1. InGaNAs in R3m, biaxial ε∥ = +1%, (112̄0) plane: DFT (PBEsol) density of states within about 0.2 eV of the Fermi energy 0.333 states/eV per atom, mean in-plane stress (negative in compression) 1.164 GPa
2. Pt₃TeSe₅ in P3m1, +2.4% biaxial strain in (0001), no Poisson relaxation: rev-vdW-DF2 density of states within about 0.2 eV of the Fermi energy 0.371 states/eV per atom, strain energy 16.45 meV per atom, mean in-plane stress (negative in compression) 4.923 GPa
3. AlCrP2S6, sheet: DFT (LDA) density of states within about 0.2 eV of the Fermi energy 0.398 states/eV per atom, electron spin polarization in an energy window around EF -14.14 %, highest spin magnetic moment among all atomic sites 2.026 μ_B
4. HfZr2CN2 in P3m1: optB88-vdW density of states within about 0.2 eV of the Fermi energy 0.290 states/eV per atom
5. RhCo in P6̄m2, +3% biaxial strain in (0001), no Poisson relaxation: DFT (PBE) density of states within about 0.2 eV of the Fermi energy 1.132 states/eV per atom, average Fermi velocity 3.453 10⁵ m/s, electron spin polarization in an energy window around EF -17.27 %, highest spin magnetic moment among all atomic sites 1.980 μ_B
6. Pd3Au3Sn2 in Pmm2, -2.4% biaxial strain in the (001) plane, other dimensions held: DFT (LDA) density of states within about 0.2 eV of the Fermi energy 0.388 states/eV per atom
7. HfNb₄C₅ in R3̄m, biaxial ε∥ = +1.2%, (0001) plane: r²SCAN+rVV10 (remark: doubtful) density of states within about 0.2 eV of the Fermi energy 0.224 states/eV per atom
8. Mo₆CoCu in Pm3̄: WC density of states within about 0.2 eV of the Fermi energy 1.226 states/eV per atom
9. Co2PdNi2 in R-3m, at 20 GPa: DFT (PBEsol) density of states within about 0.2 eV of the Fermi energy 1.109 states/eV per atom, electron spin polarization in an energy window around EF -71.15 %, highest spin magnetic moment among all atomic sites 1.776 μ_B
10. Cu₃Te₂ in P4mm, biaxial ε∥ = +4.5%, (001) plane: RPBE density of states within about 0.2 eV of the Fermi energy 0.468 states/eV per atom
11. MnFeCo₆ in P4/mmm, at p = 3 GPa: DFT (PBEsol) density of states within about 0.2 eV of the Fermi energy 1.496 states/eV per atom, electron spin polarization in an energy window around EF 37.11 %, highest spin magnetic moment among all atomic sites 2.283 μ_B
12. GaS in P63/mmc, started as wurtzite: PBE+D3(BJ) density of states within about 0.2 eV of the Fermi energy 0.372 states/eV per atom, average Fermi velocity 6.653 10⁵ m/s
13. FeCo₂ in R3m, biaxial ε∥ = -1.5%, (101̄0) plane: DFT (PBEsol) density of states within about 0.2 eV of the Fermi energy 0.973 states/eV per atom, electron spin polarization in an energy window around EF -32.85 %, highest spin magnetic moment among all atomic sites 2.671 μ_B, mean in-plane stress (negative in compression) -5.798 GPa
14. WRhCo₂ in P4/mmm: DFT (PBE) density of states within about 0.2 eV of the Fermi energy 0.623 states/eV per atom, average Fermi velocity 2.926 10⁵ m/s, electron spin polarization in an energy window around EF -16.78 %, highest spin magnetic moment among all atomic sites 0.416 μ_B, isotropically averaged Drude plasma energy 3.978 eV, in-plane Drude plasma frequency 3.880 eV
15. ZrPt₂Se₆ in P3̄m1: GFN1-xTB (tight binding) (remark: doubtful: it relaxed to a cell whose proportions differ from the given one's by over 8%) density of states within about 0.2 eV of the Fermi energy 0.392 states/eV per atom
16. Sr₂TiTaO₆ in P4/mmm: TPSS density of states within about 0.2 eV of the Fermi energy 0.218 states/eV per atom
17. TiMoSi in P6̄2m, fixed TiCoSi cell: DFT (PBE) density of states within about 0.2 eV of the Fermi energy 0.871 states/eV per atom
18. Ti₂InC MAX phase, +0.75% uniaxial strain parallel to [112̄0]: DFT (PBEsol) density of states within about 0.2 eV of the Fermi energy 0.309 states/eV per atom, strain energy 0.671 meV per atom, σ (uniaxial, tension positive) 2.041 GPa
19. Co₂Ni₂GeSi₃ in Pm: DFT (PBE) density of states within about 0.2 eV of the Fermi energy 0.392 states/eV per atom
20. IrCu₃ in Cmmm, at p = 8 GPa: DFT (r2SCAN) density of states within about 0.2 eV of the Fermi energy 0.516 states/eV per atom, average Fermi velocity 5.466 10⁵ m/s
21. Nb₂VRe in P2/m, +1% uniaxial strain parallel to [010]: LDA (VWN) density of states within about 0.2 eV of the Fermi energy 0.746 states/eV per atom, average Fermi velocity 5.084 10⁵ m/s
22. Ba₂MnNiO₆ in P4/mmm, ε = +1% along [110], all other strain components zero: DFT (PBE) density of states within about 0.2 eV of the Fermi energy 0.962 states/eV per atom, electron spin polarization in an energy window around EF 1.28 %, highest spin magnetic moment among all atomic sites 2.397 μ_B, strain energy 0.877 meV per atom, σ (uniaxial, tension positive) 2.482 GPa
23. Mo in Im-3m: DFT (PBEsol) density of states within about 0.2 eV of the Fermi energy 0.615 states/eV per atom, average Fermi velocity 8.062 10⁵ m/s, Tm 2746 K; vs experiment: melting point = 2620 °C (polycrystal, arc melted)
24. PtAu in R3̄m, biaxial ε∥ = +1.6%, (0001) plane: DFT (PBE) density of states within about 0.2 eV of the Fermi energy 0.668 states/eV per atom, average Fermi velocity 5.640 10⁵ m/s, strain energy 6.740 meV per atom, mean in-plane stress (negative in compression) 3.491 GPa